{"formula": "clean (100) surface of MgO", "case": "C atom (bonded to O and Co; one of 2 alike) of intact adsorbed CoCp(CO)2, adsorbed at a surface density of 0.71 × 10¹⁴ per cm²", "xc": "r2SCAN+rVV10", "C-O bond distance [angstrom]": 1.16, "C-Co bond distance [angstrom]": 1.71, "z coordinate relative to the highest non-hydrogen atom of the slab without adsorbate [angstrom]": 2.9}